Calculated properties

[PBE] orthorhombic GdFePt intermetallic [No. 74], -1.2% biaxial strain in the (001) plane: volume = 18 Å³/atom
[PBEsol] Na6CTe [Pmmm]: lattice constant a = 5.009 Å, lattice constant b = 5.594 Å, lattice constant c = 8.977 Å, density = 1.832 g/cm³, mean distance to the nearest neighbour = 2.639 Å
[GW (G0W0@PBE)] rhombohedral strontium zirconate [No. 160]: computed band gap = 5.0 eV
[PBE] trigonal ruthenium cobalt iridium silicide (RuCoIrSi₆) [No. 156]: density of states within about 0.2 eV of the Fermi level = 0.363 states/eV per atom
[PBE] In₂SeS, sheet (remark: without LO-TO splitting): top optical phonon = 263 cm-1
[PET-OMat-S (machine-learned potential)] zinc-blende SnGe: bulk modulus = 43 GPa
[PBE] monoclinic TaSi₃C₂Ge₂ [No. 8]: mean distance from the Ta site to its first shell of neighbours = 2.244 Å
[PBE+D3(BJ)] Ti2SSe3 [P3m1]: density = 4.943 g/cm³, mean distance to the nearest neighbour = 2.514 Å, lattice constant a = 3.414 Å, lattice constant c = 12.13 Å, mean distance from the Ti site to its 6 nearest neighbours = 2.528 Å
[PBEsol] columbite-type tin dioxide, -2.25% uniaxial strain along [100], other dimensions held: lowest optical phonon at the zone centre (negative if imaginary) = 137.8 cm⁻¹, mean electronic relative permittivity = 4.693, long-wavelength refractive index (mean over directions) = 2.166; vs lab value: unstrained SnO2 (cassiterite, P42/mnm): refractive index 1.9968 (at 589 nm, anisotropic crystal); unstrained SnO2 (rutile, P42/mnm): electronic permittivity 3.92 (low temperature)
[optB88-vdW] tetragonal strontium lead hafnium oxide (SrPbHf₂O₆) [No. 123]: volume = 14 Å³/atom
[LDA] trigonal ScGe₂BiSe₅ [No. 156]: density of states within about 0.2 eV of the Fermi level = 0.224 states/eV per atom
[PET-OMat-S (machine-learned potential)] monoclinic Al₂W₃ intermetallic [No. 12]: energy of formation = 0.0 eV/atom
[PET-OMat-S (machine-learned potential)] monoclinic TaNbNi₂Al₄ intermetallic [No. 8], +1.5% biaxial strain in the (001) plane: volume = 15 Å³/atom
[PBEsol+D3(BJ)] AsGa2AlP4 [P-4m2], on the lattice of InGa2AlP4: density of states at the Fermi level = 0.210 states/eV per atom
[SevenNet-l3i5 (machine-learned potential)] monoclinic SnSi₃C₂Ge₂ [No. 8] (remark: doubtful: it relaxed to a cell whose proportions differ from the given one's by over 8%): shear modulus (Hill average) = 40.75 GPa, Young's modulus (Hill average) = 107.8 GPa
[PET-OMat-S (machine-learned potential)] tetragonal lanthanum gold antimonide (LaAuSb₂) [No. 129]: elastic constant C44 = 33.75 GPa, Poisson's ratio (Hill average) = 0.297, longitudinal speed of sound in a polycrystal = 3.304 km/s, transverse speed of sound in a polycrystal = 1.776 km/s, elastic Debye temperature = 198.1 K